Relaxed structures from a DFT study of Nb on Si's site at the C core of the basal 90° Shockley partial in SiC (P63mc)

They can include metastable forms and reference structures, such as a clean host or a free molecule. Learned potentials proposed many of the starting structures, and made any amorphous part.

The defect in the dipole's cell (C448NbSi447, net moment 1 μB), relaxed in r2SCAN:
896
Lattice="19.5527 -20.1928 -1.5565 17.7566 20.1928 1.5522 0 0 12.3107" pbc="T T T"
C 8.889 -5.502 -0.064
C 17.573 -17.965 -0.014
Si 19.363 -17.341 -0.009
C 19.451 -15.448 -0.011
Si 15.937 -14.794 -0.012
Si 21.239 -14.823 -0.012
C 15.969 -12.903 -0.012
C 21.281 -12.92 -0.014
Si 14.206 -12.273 -0.012
Si 19.511 -12.287 -0.013
Si 24.85 -12.309 -0.02
C 14.204 -10.4 -0.013
C 19.52 -10.395 -0.012
C 24.864 -10.397 -0.015
Si 12.429 -9.789 -0.014
Si 17.742 -9.765 -0.011
Si 23.083 -9.755 -0.012
Si 28.433 -9.759 -0.016
C 12.412 -7.914 -0.019
C 17.721 -7.872 -0.01
C 23.076 -7.844 -0.009
C 28.442 -7.83 -0.009
Si 8.883 -7.352 -0.036
Si 14.171 -7.281 -0.013
Si 19.49 -7.241 -0.009
Si 24.858 -7.197 -0.008
Si 30.234 -7.205 -0.017
C 14.131 -5.404 -0.009
C 19.438 -5.351 -0.007
C 24.83 -5.285 -0.003
C 30.26 -5.288 -0.021
Si 10.643 -4.882 -0.022
Si 5.403 -4.817 -0.02
Si 15.878 -4.75 -0.006
Si 21.203 -4.706 -0.009
Si 32.08 -4.689 -0.012
Si 26.619 -4.618 0.031
C 10.651 -3.047 -0.013
C 5.48 -2.933 -0.016
C 15.781 -2.861 0.002
C 21.09 -2.811 -0.011
C 32.161 -2.783 -0.017
Si 13.999 -2.262 0.006
Si 3.78 -2.242 0.011
Si 19.271 -2.198 -0.005
Si 24.644 -2.116 0.012
Si 30.374 -2.107 -0.029
C 13.811 -0.381 0.034
C 19.065 -0.313 -0.002
C 36.005 -0.304 -0.006
C 26.565 -2.683 0.091
C 4.035 -0.349 0.072
Si 5.905 0.236 0.122
Si 12.032 0.204 0.112
Si 27.172 0.538 0.37
Si 9.404 0.2 1.196
C 8.068 -3.027 1.361
Si 25.082 0.535 1.404
C 8.981 2.095 1.388
C 20.221 -17.979 1.533
Si 22.027 -17.361 1.537
C 22.114 -15.465 1.529
C 16.803 -15.431 1.526
Si 18.581 -14.807 1.526
Si 23.914 -14.849 1.521
C 13.326 -12.881 1.528
C 18.621 -12.911 1.526
C 23.95 -12.937 1.521
Si 16.855 -12.28 1.526
Si 22.176 -12.294 1.525
C 11.549 -10.409 1.526
C 16.859 -10.397 1.526
C 22.19 -10.393 1.526
C 27.54 -10.408 1.522
Si 9.773 -9.806 1.523
Si 15.084 -9.775 1.526
Si 20.408 -9.761 1.528
Si 25.76 -9.754 1.524
C 9.764 -7.941 1.51
C 15.063 -7.892 1.525
C 20.391 -7.861 1.529
C 25.762 -7.831 1.529
Si 11.529 -7.323 1.525
Si 16.825 -7.256 1.529
Si 22.168 -7.225 1.53
Si 27.549 -7.187 1.534
C 6.255 -5.457 1.515
C 11.508 -5.461 1.528
C 16.774 -5.372 1.533
C 22.12 -5.331 1.532
C 27.557 -5.267 1.547
Si 8.027 -4.877 1.456
Si 13.242 -4.788 1.53
Si 18.529 -4.726 1.532
Si 23.893 -4.676 1.534
Si 29.384 -4.655 1.532
C 2.882 -2.873 1.542
C 13.168 -2.898 1.543
C 18.418 -2.834 1.535
C 23.778 -2.781 1.536
C 29.454 -2.758 1.533
Si 6.367 -2.36 1.524
Si 11.393 -2.319 1.531
Si 16.617 -2.218 1.543
Si 21.942 -2.175 1.533
Si 33.114 -2.173 1.527
C 21.699 -0.293 1.531
C 33.356 -0.28 1.5
Si 19.902 0.328 1.542
Si 35.156 0.337 1.524
Si 29.925 0.395 1.524
C 19.736 2.221 1.544
Si 10.778 2.763 1.533
Si 21.478 2.866 1.541
Si 31.856 2.895 1.543
C 5.241 4.698 1.536
C 10.696 4.662 1.532
C 16.081 4.715 1.544
C 21.403 4.75 1.546
C 31.92 4.781 1.542
Si 7.05 5.311 1.508
Si 12.479 5.318 1.538
Si 17.848 5.358 1.544
Si 28.428 5.459 1.548
C 7.073 7.232 1.528
C 12.446 7.229 1.54
C 17.804 7.253 1.544
C 23.122 7.284 1.547
C 28.427 7.324 1.542
Si 10.654 7.86 1.54
Si 16.017 7.871 1.544
Si 21.345 7.888 1.544
Si 26.653 7.917 1.548
C 10.659 9.777 1.543
C 16.009 9.766 1.544
C 21.33 9.766 1.542
C 26.645 9.778 1.538
Si 14.23 10.404 1.544
Si 19.559 10.396 1.543
Si 24.868 10.384 1.54
C 14.251 12.31 1.547
C 19.571 12.286 1.544
C 24.866 12.252 1.534
Si 16.04 12.93 1.546
Si 21.346 12.897 1.542
C 16.094 14.824 1.549
C 21.385 14.778 1.543
Si 17.889 15.449 1.549
Si 27.661 -2.092 1.607
C 11.148 -0.438 1.603
C 1.334 -0.318 1.551
C 16.407 -0.333 1.562
Si 3.139 0.302 1.569
Si 14.592 0.284 1.59
C 3.334 2.194 1.555
C 14.434 2.178 1.572
C 30.082 2.289 1.558
C 24.915 2.387 1.552
Si 5.155 2.797 1.552
Si 16.186 2.824 1.557
Si 26.665 2.992 1.602
C 26.668 4.848 1.573
Si 23.152 5.405 1.551
C 18 17.345 1.555
Si 16.252 17.994 1.552
C 28.156 -0.239 1.738
C 6.737 -0.524 1.754
C 8.272 -0.524 2.467
Si 8.805 -2.357 2.904
Si 8.882 -7.34 3.045
C 8.876 -5.481 3.019
Si 24.685 -2.12 3.045
C 24.415 -0.237 3.001
C 30.818 -0.249 3.015
Si 22.561 0.36 3.05
Si 7.941 2.725 2.968
C 7.955 4.645 3.024
C 17.567 -17.964 3.065
Si 19.356 -17.34 3.067
C 19.447 -15.447 3.066
Si 15.948 -14.78 3.066
Si 21.235 -14.82 3.064
C 15.976 -12.896 3.066
C 21.279 -12.919 3.063
Si 14.208 -12.276 3.068
Si 19.509 -12.286 3.065
Si 24.853 -12.31 3.057
C 14.207 -10.403 3.066
C 19.519 -10.395 3.067
C 24.866 -10.398 3.063
Si 12.432 -9.793 3.064
Si 17.741 -9.766 3.067
Si 23.084 -9.756 3.065
Si 28.433 -9.76 3.064
C 12.418 -7.925 3.059
C 17.72 -7.874 3.068
C 23.076 -7.845 3.068
C 28.442 -7.83 3.074
Si 14.173 -7.283 3.063
Si 19.489 -7.241 3.069
Si 24.859 -7.199 3.068
Si 30.234 -7.205 3.075
C 14.134 -5.406 3.065
C 19.436 -5.352 3.071
C 24.833 -5.289 3.069
C 30.262 -5.288 3.084
Si 5.407 -4.819 3.064
Si 10.616 -4.834 3.05
Si 15.875 -4.746 3.071
Si 21.201 -4.708 3.07
Si 32.086 -4.697 3.074
Si 26.622 -4.621 3.076
C 5.492 -2.941 3.072
C 10.571 -2.942 3.059
C 15.773 -2.853 3.078
C 21.084 -2.816 3.071
C 32.18 -2.802 3.078
C 26.573 -2.688 3.079
Si 3.78 -2.249 3.079
Si 13.982 -2.248 3.086
Si 19.268 -2.2 3.075
Si 30.411 -2.111 3.07
C 13.705 -0.366 3.141
C 3.966 -0.35 3.108
C 19.056 -0.316 3.075
C 35.994 -0.302 3.075
Si 5.76 0.24 3.144
Si 0.495 0.321 3.093
Si 17.26 0.311 3.089
Si 32.56 0.361 3.052
C 6.064 2.132 3.063
C 11.67 2.116 3.104
C 17.093 2.204 3.09
C 22.362 2.247 3.082
C 32.707 2.256 3.076
C 27.528 2.378 3.148
Si 13.47 2.78 3.093
Si 18.842 2.845 3.083
Si 24.077 2.93 3.101
Si 34.48 2.872 3.075
Si 29.277 3 3.093
C 13.385 4.68 3.081
C 18.75 4.732 3.082
C 24.035 4.802 3.101
C 29.301 4.852 3.082
Si 9.762 5.281 3.065
Si 15.165 5.335 3.083
Si 20.508 5.375 3.083
Si 25.786 5.446 3.107
Si 31.07 5.438 3.081
C 9.758 7.209 3.076
C 15.126 7.239 3.082
C 20.468 7.264 3.083
C 25.772 7.312 3.091
Si 7.977 7.864 3.069
Si 13.335 7.861 3.081
Si 18.687 7.879 3.082
Si 23.997 7.905 3.086
Si 29.311 7.92 3.082
C 13.333 9.768 3.083
C 18.674 9.766 3.082
C 23.985 9.771 3.079
Si 11.554 10.421 3.082
Si 16.9 10.4 3.083
Si 22.212 10.391 3.081
C 11.569 12.345 3.085
C 16.918 12.298 3.084
C 22.217 12.27 3.08
Si 18.699 12.918 3.084
Si 23.99 12.868 3.073
Si 13.366 12.952 3.084
C 18.751 14.807 3.086
C 13.41 14.852 3.085
Si 20.535 15.426 3.084
Si 15.22 15.467 3.087
C 15.325 17.366 3.088
Si 18.905 17.978 3.095
Si 11.822 0.215 3.192
Si 27.876 0.565 3.443
Si 8.336 0.213 4.292
C 8.054 -3.007 4.495
Si 29.969 0.541 4.472
C 8.795 2.082 4.499
C 20.219 -17.978 4.603
Si 22.022 -17.358 4.604
C 22.113 -15.463 4.6
C 16.802 -15.433 4.605
Si 18.58 -14.808 4.606
Si 23.913 -14.847 4.593
C 13.323 -12.888 4.606
C 18.621 -12.912 4.605
C 23.95 -12.936 4.595
Si 16.856 -12.28 4.606
Si 22.175 -12.294 4.601
C 11.55 -10.409 4.603
C 16.859 -10.396 4.606
C 22.19 -10.393 4.604
C 27.538 -10.409 4.599
Si 9.774 -9.808 4.598
Si 15.084 -9.773 4.605
Si 20.408 -9.76 4.605
Si 25.76 -9.753 4.603
C 9.766 -7.945 4.583
C 15.062 -7.89 4.604
C 20.393 -7.859 4.607
C 25.761 -7.83 4.608
Si 11.528 -7.323 4.589
Si 16.824 -7.255 4.606
Si 22.17 -7.223 4.607
Si 27.544 -7.178 4.613
C 6.255 -5.463 4.596
C 11.507 -5.459 4.582
C 16.773 -5.37 4.609
C 22.127 -5.325 4.608
C 27.534 -5.244 4.625
Si 8.018 -4.868 4.555
Si 13.248 -4.798 4.604
Si 18.528 -4.726 4.61
Si 23.905 -4.669 4.607
Si 29.338 -4.604 4.609
C 2.886 -2.866 4.619
C 13.182 -2.918 4.614
C 18.414 -2.834 4.614
C 23.812 -2.766 4.599
C 29.336 -2.63 4.605
Si 11.414 -2.367 4.627
Si 6.372 -2.299 4.607
Si 16.615 -2.217 4.618
Si 21.954 -2.173 4.603
Si 33.125 -2.174 4.608
C 1.353 -0.317 4.639
C 16.412 -0.331 4.625
C 21.701 -0.293 4.58
C 33.356 -0.282 4.606
Si 14.602 0.287 4.642
Si 19.902 0.328 4.603
Si 35.153 0.338 4.616
Si 25.123 0.387 4.6
C 3.36 2.189 4.632
C 14.409 2.179 4.627
C 19.736 2.22 4.618
C 24.962 2.285 4.633
C 30.14 2.392 4.621
Si 10.687 2.685 4.604
Si 5.197 2.784 4.625
Si 16.175 2.824 4.623
Si 21.474 2.866 4.618
Si 31.89 2.938 4.617
C 10.657 4.619 4.611
C 5.252 4.689 4.613
C 16.08 4.714 4.621
C 21.401 4.752 4.621
C 26.665 4.835 4.649
C 31.94 4.81 4.618
Si 7.062 5.296 4.587
Si 12.458 5.294 4.617
Si 17.848 5.357 4.621
Si 23.146 5.418 4.627
Si 28.428 5.449 4.631
C 7.078 7.223 4.604
C 12.438 7.215 4.618
C 17.803 7.252 4.621
C 23.118 7.292 4.624
C 28.427 7.317 4.623
Si 10.654 7.855 4.615
Si 16.017 7.871 4.62
Si 21.343 7.891 4.622
Si 26.653 7.915 4.626
C 10.659 9.774 4.619
C 16.009 9.766 4.621
C 21.329 9.768 4.62
C 26.644 9.775 4.616
Si 14.231 10.405 4.621
Si 19.558 10.397 4.621
Si 24.869 10.385 4.617
C 14.251 12.312 4.623
C 19.571 12.287 4.622
C 24.867 12.255 4.612
Si 16.04 12.931 4.623
Si 21.346 12.897 4.62
C 16.093 14.825 4.625
C 21.386 14.778 4.621
Si 17.889 15.451 4.626
C 17.999 17.349 4.632
Si 16.248 17.995 4.629
Si 27.381 -2.064 4.674
C 6.589 -0.403 4.685
Si 3.172 0.298 4.664
Si 26.672 2.974 4.676
C 11.024 -0.538 4.838
C 26.897 -0.232 4.799
C 9.48 -0.555 5.514
Si 8.971 -2.388 5.969
C 17.573 -17.965 6.14
Si 19.362 -17.342 6.144
C 19.451 -15.448 6.143
Si 15.937 -14.794 6.144
Si 21.239 -14.823 6.142
C 15.969 -12.904 6.144
C 21.281 -12.92 6.141
Si 14.206 -12.273 6.143
Si 19.51 -12.287 6.143
Si 24.85 -12.309 6.134
C 14.204 -10.4 6.143
C 19.52 -10.395 6.144
C 24.864 -10.397 6.141
Si 12.429 -9.789 6.142
Si 17.742 -9.765 6.144
Si 23.083 -9.755 6.143
Si 28.433 -9.759 6.139
C 12.412 -7.915 6.137
C 17.721 -7.872 6.145
C 23.076 -7.844 6.146
C 28.442 -7.83 6.146
Si 8.882 -7.354 6.12
Si 14.171 -7.282 6.143
Si 19.49 -7.24 6.146
Si 24.858 -7.197 6.147
Si 30.234 -7.205 6.138
C 8.888 -5.505 6.091
C 14.13 -5.405 6.147
C 19.438 -5.351 6.148
C 30.26 -5.288 6.134
Si 10.643 -4.889 6.136
Si 5.405 -4.814 6.133
Si 15.875 -4.748 6.149
Si 21.203 -4.706 6.147
Si 32.08 -4.689 6.144
C 10.649 -3.06 6.146
C 5.484 -2.928 6.133
C 21.09 -2.811 6.144
C 32.161 -2.783 6.138
Si 19.271 -2.198 6.15
Si 30.373 -2.107 6.126
C 24.238 -0.261 6.104
C 36.004 -0.304 6.148
C 30.64 -0.215 6.079
Si 22.496 0.351 6.13
Si 32.493 0.372 6.124
C 11.694 2.119 6.141
Si 7.949 2.724 6.088
C 7.957 4.646 6.125
Si 9.761 5.284 6.144
Si 7.977 7.864 6.146
C 24.83 -5.285 6.152
Si 26.619 -4.618 6.186
C 15.776 -2.857 6.157
C 26.565 -2.684 6.247
Si 13.99 -2.254 6.16
Si 3.784 -2.239 6.164
Si 24.645 -2.116 6.168
C 13.789 -0.366 6.185
C 4.046 -0.346 6.224
C 19.065 -0.313 6.153
Si 11.992 0.226 6.227
Si 0.49 0.323 6.164
Si 17.253 0.311 6.165
C 6.091 2.141 6.18
C 17.088 2.204 6.16
C 22.354 2.246 6.153
C 32.695 2.257 6.155
C 27.517 2.355 6.227
Si 13.478 2.794 6.156
Si 18.84 2.842 6.157
Si 24.071 2.935 6.155
Si 29.269 2.948 6.176
Si 34.476 2.869 6.157
C 13.388 4.687 6.157
C 18.75 4.73 6.159
C 24.033 4.804 6.159
C 29.294 4.821 6.168
Si 15.167 5.338 6.158
Si 20.508 5.374 6.161
Si 25.786 5.444 6.181
Si 31.063 5.426 6.159
C 9.759 7.212 6.151
C 15.127 7.24 6.159
C 20.467 7.263 6.161
C 25.772 7.311 6.167
Si 13.336 7.86 6.157
Si 18.687 7.879 6.16
Si 23.996 7.904 6.163
Si 29.311 7.921 6.159
C 13.335 9.766 6.158
C 18.674 9.766 6.16
C 23.985 9.77 6.157
Si 11.556 10.416 6.158
Si 16.9 10.4 6.16
Si 22.212 10.39 6.158
C 11.574 12.333 6.162
C 16.918 12.298 6.162
C 22.217 12.27 6.157
Si 13.369 12.949 6.164
Si 18.699 12.918 6.161
Si 23.99 12.865 6.152
C 13.416 14.848 6.167
C 18.751 14.809 6.163
Si 20.536 15.429 6.162
Si 15.222 15.466 6.165
C 15.331 17.364 6.168
Si 18.908 17.98 6.173
Si 5.923 0.243 6.274
Si 27.172 0.538 6.526
Si 9.4 0.201 7.365
C 8.066 -3.03 7.515
Si 8.027 -4.878 7.611
Si 25.082 0.535 7.56
C 8.966 2.093 7.574
C 20.221 -17.981 7.686
Si 22.026 -17.363 7.687
C 22.114 -15.466 7.682
C 16.804 -15.432 7.682
Si 23.914 -14.851 7.674
Si 18.582 -14.807 7.681
C 13.326 -12.881 7.683
C 18.622 -12.911 7.681
C 23.951 -12.939 7.675
Si 16.856 -12.28 7.681
Si 22.176 -12.295 7.68
C 11.549 -10.409 7.682
C 16.859 -10.397 7.682
C 22.19 -10.394 7.682
C 27.536 -10.404 7.677
Si 9.773 -9.806 7.679
Si 15.084 -9.775 7.682
Si 20.408 -9.761 7.683
Si 25.758 -9.752 7.68
C 9.764 -7.941 7.666
C 15.063 -7.892 7.681
C 20.391 -7.862 7.685
C 25.761 -7.83 7.685
Si 11.529 -7.323 7.682
Si 16.825 -7.256 7.684
Si 22.167 -7.225 7.685
Si 27.548 -7.187 7.69
C 6.254 -5.458 7.669
C 11.508 -5.462 7.686
C 16.774 -5.371 7.687
C 22.12 -5.331 7.687
C 27.557 -5.267 7.702
Si 13.242 -4.787 7.685
Si 18.529 -4.726 7.687
Si 23.893 -4.676 7.689
Si 29.384 -4.655 7.688
C 2.881 -2.873 7.693
C 13.168 -2.897 7.698
C 18.417 -2.833 7.689
C 23.778 -2.781 7.691
C 29.454 -2.758 7.688
Si 6.364 -2.363 7.678
Si 11.393 -2.317 7.679
Si 16.616 -2.218 7.697
Si 21.942 -2.175 7.688
Si 33.114 -2.173 7.682
C 11.152 -0.433 7.743
C 1.333 -0.318 7.702
C 16.404 -0.332 7.713
C 21.699 -0.293 7.686
C 33.356 -0.28 7.655
Si 3.136 0.302 7.717
Si 14.589 0.287 7.734
Si 19.902 0.328 7.696
Si 35.156 0.336 7.678
Si 29.925 0.395 7.68
C 3.329 2.194 7.696
C 14.422 2.18 7.694
C 19.736 2.221 7.697
C 30.082 2.289 7.714
C 24.915 2.387 7.707
Si 5.149 2.798 7.684
Si 10.761 2.765 7.666
Si 16.18 2.824 7.695
Si 21.478 2.866 7.695
Si 31.856 2.895 7.699
C 5.24 4.699 7.685
C 10.693 4.663 7.685
C 16.08 4.715 7.697
C 21.403 4.75 7.7
C 26.668 4.848 7.729
C 31.92 4.781 7.698
Si 7.05 5.309 7.662
Si 12.476 5.317 7.697
Si 17.847 5.358 7.698
Si 23.152 5.405 7.706
Si 28.428 5.459 7.703
C 7.073 7.231 7.68
C 12.445 7.229 7.697
C 17.803 7.253 7.698
C 23.122 7.284 7.702
C 28.427 7.324 7.698
Si 10.654 7.86 7.691
Si 16.017 7.871 7.698
Si 21.345 7.888 7.699
Si 26.653 7.917 7.703
C 10.659 9.777 7.696
C 16.009 9.766 7.698
C 21.33 9.766 7.697
C 26.645 9.777 7.693
Si 14.23 10.403 7.699
Si 19.559 10.396 7.698
Si 24.868 10.383 7.695
C 14.251 12.31 7.701
C 19.571 12.287 7.699
C 24.866 12.25 7.69
Si 16.04 12.93 7.701
Si 21.346 12.898 7.697
C 16.094 14.824 7.704
C 21.387 14.78 7.697
Si 17.889 15.449 7.703
C 18 17.345 7.709
Si 16.251 17.994 7.706
Si 27.661 -2.092 7.763
Si 26.665 2.992 7.757
C 6.729 -0.527 7.909
C 28.156 -0.239 7.893
C 8.257 -0.532 8.626
Si 8.799 -2.36 9.059
Si 7.869 2.71 9.101
C 17.569 -17.964 9.22
Si 19.359 -17.341 9.223
C 19.448 -15.448 9.221
Si 15.948 -14.781 9.222
Si 21.237 -14.822 9.22
C 15.976 -12.896 9.222
C 21.28 -12.92 9.219
Si 14.208 -12.276 9.223
Si 19.509 -12.287 9.221
Si 24.853 -12.311 9.213
C 14.207 -10.403 9.222
C 19.519 -10.395 9.222
C 24.865 -10.398 9.219
Si 12.432 -9.793 9.22
Si 17.741 -9.766 9.222
Si 23.083 -9.756 9.221
Si 28.432 -9.759 9.22
C 12.418 -7.925 9.215
C 17.72 -7.874 9.223
C 23.076 -7.845 9.223
C 28.441 -7.829 9.229
Si 8.882 -7.339 9.2
Si 14.174 -7.282 9.219
Si 19.489 -7.242 9.224
Si 24.858 -7.198 9.224
Si 30.234 -7.205 9.231
C 8.877 -5.478 9.175
C 14.134 -5.405 9.22
C 19.436 -5.352 9.226
C 24.832 -5.288 9.225
C 30.262 -5.288 9.239
Si 5.404 -4.823 9.217
Si 10.616 -4.828 9.207
Si 15.877 -4.748 9.226
Si 21.201 -4.708 9.226
Si 32.086 -4.697 9.229
Si 26.622 -4.62 9.231
C 5.485 -2.948 9.223
C 10.57 -2.929 9.215
C 15.777 -2.856 9.234
C 21.084 -2.816 9.226
C 32.181 -2.802 9.234
C 26.573 -2.688 9.234
Si 3.774 -2.252 9.232
Si 13.988 -2.253 9.24
Si 19.268 -2.2 9.23
Si 24.685 -2.119 9.2
Si 30.411 -2.111 9.225
C 19.055 -0.316 9.228
C 35.994 -0.302 9.229
C 24.415 -0.237 9.156
C 30.818 -0.249 9.17
Si 0.495 0.32 9.246
Si 17.258 0.311 9.241
Si 22.56 0.36 9.205
Si 32.561 0.361 9.207
C 6.009 2.128 9.199
C 11.771 2.085 9.158
C 17.088 2.205 9.237
C 22.361 2.247 9.237
C 32.708 2.256 9.231
Si 13.504 2.791 9.231
Si 18.838 2.844 9.234
Si 34.481 2.871 9.231
Si 29.277 3 9.248
C 7.946 4.638 9.178
C 13.391 4.687 9.236
C 18.75 4.732 9.236
C 29.301 4.852 9.238
Si 9.759 5.295 9.215
Si 15.169 5.34 9.238
Si 20.508 5.375 9.238
Si 31.07 5.438 9.237
C 9.749 7.224 9.222
C 15.128 7.243 9.237
C 20.467 7.263 9.238
C 25.772 7.312 9.246
Si 7.974 7.869 9.222
Si 13.337 7.864 9.238
Si 18.687 7.879 9.237
Si 23.996 7.905 9.241
Si 29.311 7.92 9.237
C 13.334 9.77 9.238
C 18.674 9.766 9.237
C 23.984 9.771 9.235
Si 11.553 10.42 9.237
Si 16.9 10.4 9.237
Si 22.212 10.39 9.236
C 11.568 12.344 9.24
C 16.918 12.298 9.239
C 22.216 12.27 9.235
Si 18.698 12.918 9.239
Si 23.989 12.867 9.228
Si 13.366 12.952 9.239
C 18.75 14.807 9.241
C 13.41 14.852 9.24
Si 20.535 15.426 9.238
Si 15.22 15.467 9.242
C 15.325 17.366 9.243
Si 18.904 17.978 9.248
C 3.95 -0.355 9.26
C 13.723 -0.374 9.293
Si 5.735 0.233 9.291
Si 11.863 0.207 9.312
C 27.528 2.378 9.304
Si 24.076 2.93 9.257
C 24.035 4.802 9.256
Si 25.786 5.446 9.262
Si 27.876 0.565 9.598
Si 8.264 0.176 10.449
Si 29.969 0.541 10.628
C 9.766 -7.943 10.739
Si 11.528 -7.321 10.744
C 11.507 -5.455 10.737
Si 8.017 -4.868 10.711
C 8.047 -3.006 10.651
C 21.7 -0.293 10.735
C 8.556 2.012 10.653
Si 7.058 5.294 10.742
C 20.22 -17.979 10.762
Si 22.024 -17.359 10.766
C 22.113 -15.464 10.758
C 16.802 -15.434 10.761
Si 18.581 -14.809 10.761
Si 23.914 -14.849 10.751
C 13.323 -12.888 10.762
C 18.621 -12.912 10.76
C 23.951 -12.938 10.751
Si 16.856 -12.28 10.761
Si 22.176 -12.295 10.757
C 11.55 -10.409 10.758
C 16.859 -10.396 10.762
C 22.19 -10.394 10.759
C 27.535 -10.405 10.755
Si 9.774 -9.807 10.754
Si 15.084 -9.773 10.76
Si 20.408 -9.76 10.76
Si 25.759 -9.751 10.758
C 15.063 -7.89 10.759
C 20.393 -7.86 10.762
C 25.76 -7.828 10.763
Si 16.825 -7.256 10.762
Si 22.17 -7.222 10.762
Si 27.544 -7.178 10.768
C 6.254 -5.463 10.752
C 16.774 -5.372 10.764
C 22.127 -5.325 10.764
C 27.534 -5.243 10.781
Si 13.247 -4.795 10.759
Si 18.529 -4.727 10.765
Si 23.905 -4.668 10.762
Si 29.338 -4.604 10.764
C 2.884 -2.868 10.775
C 13.182 -2.912 10.769
C 18.417 -2.834 10.769
C 23.812 -2.766 10.754
C 29.337 -2.63 10.761
Si 6.356 -2.314 10.762
Si 11.415 -2.348 10.781
Si 16.618 -2.219 10.773
Si 21.954 -2.173 10.758
Si 33.125 -2.174 10.764
Si 27.381 -2.064 10.829
C 6.544 -0.43 10.839
C 1.348 -0.319 10.795
C 16.418 -0.333 10.781
C 33.357 -0.282 10.762
Si 3.164 0.295 10.82
Si 14.611 0.285 10.798
Si 19.9 0.328 10.758
Si 35.154 0.337 10.772
Si 25.122 0.387 10.756
C 3.348 2.186 10.788
C 14.426 2.179 10.781
C 19.731 2.22 10.772
C 24.962 2.285 10.788
C 30.141 2.392 10.777
Nb 10.591 2.548 10.81
Si 5.175 2.781 10.778
Si 16.184 2.825 10.777
Si 21.471 2.866 10.773
Si 31.89 2.938 10.772
Si 26.671 2.974 10.831
C 5.248 4.686 10.769
C 10.65 4.711 10.762
C 16.084 4.716 10.775
C 21.4 4.752 10.776
C 26.665 4.835 10.804
C 31.94 4.81 10.774
Si 12.457 5.302 10.771
Si 17.85 5.359 10.776
Si 23.146 5.418 10.783
Si 28.428 5.449 10.786
C 7.078 7.224 10.759
C 12.443 7.225 10.774
C 17.805 7.253 10.776
C 23.118 7.292 10.78
C 28.427 7.317 10.778
Si 10.651 7.853 10.771
Si 16.019 7.873 10.776
Si 21.343 7.891 10.777
Si 26.653 7.916 10.782
C 10.657 9.774 10.774
C 16.009 9.768 10.776
C 21.329 9.768 10.775
C 26.644 9.776 10.771
Si 14.231 10.406 10.776
Si 19.558 10.397 10.776
Si 24.869 10.385 10.772
C 14.251 12.313 10.778
C 19.57 12.286 10.777
C 24.867 12.256 10.767
Si 16.04 12.931 10.778
Si 21.344 12.896 10.775
C 16.093 14.825 10.78
C 21.384 14.776 10.775
Si 17.888 15.45 10.781
C 17.999 17.348 10.786
Si 16.248 17.994 10.784
C 11.028 -0.497 11.001
C 26.896 -0.232 10.955
C 9.467 -0.543 11.661
Si 8.969 -2.384 12.123
C 30.64 -0.216 12.234
C 24.238 -0.261 12.259
Si 0.49 0.322 12.322
Si 17.254 0.311 12.323
Si 22.495 0.351 12.285
Si 32.493 0.372 12.28
C 17.086 2.204 12.321
C 22.352 2.246 12.308
C 32.696 2.257 12.31
Si 7.883 2.717 12.259
Si 13.53 2.798 12.335
Si 18.839 2.842 12.316
Si 24.071 2.935 12.31
Si 29.269 2.948 12.331
Si 34.477 2.868 12.313
C 7.948 4.643 12.282
C 13.397 4.691 12.312
C 18.75 4.73 12.316
C 24.032 4.804 12.314
C 29.294 4.821 12.324
Si 9.759 5.298 12.303
Si 15.172 5.343 12.313
Si 20.508 5.374 12.316
Si 25.786 5.444 12.336
Si 31.063 5.426 12.315
C 9.75 7.226 12.317
C 15.13 7.244 12.314
C 20.468 7.263 12.316
C 25.772 7.311 12.322
Si 7.974 7.869 12.304
Si 13.338 7.863 12.311
Si 18.687 7.879 12.316
Si 23.996 7.904 12.318
Si 29.311 7.921 12.315
C 13.336 9.768 12.314
C 18.674 9.766 12.315
C 23.985 9.771 12.312
Si 11.556 10.415 12.314
Si 16.899 10.4 12.316
Si 22.212 10.39 12.314
C 11.574 12.333 12.318
C 16.918 12.298 12.317
C 22.216 12.269 12.313
Si 13.369 12.949 12.319
Si 18.698 12.918 12.316
Si 23.99 12.865 12.307
C 13.416 14.848 12.322
C 18.75 14.808 12.319
Si 20.535 15.428 12.318
Si 15.223 15.466 12.321
C 15.331 17.364 12.324
Si 18.906 17.978 12.329
C 6.049 2.136 12.351
C 11.831 2.069 12.431
C 27.517 2.355 12.382
